{"formula": "rhombohedral GeSb₂Te₄", "sg": "R3̄m, rhombohedral", "case": "(0001) biaxial strain, ε = +4.5%", "xc": "LDA (VWN)", "density of states N(E) averaged over approximately E_F ± 0.2 eV [states/eV per atom]": 0.499}